Calculated properties

Au3Ag2 (C2/m), at 4 GPa | MACE-MPA-0 (machine-learned potential) (remark: without LO-TO splitting) | highest Γ-point phonon frequency 149 cm-1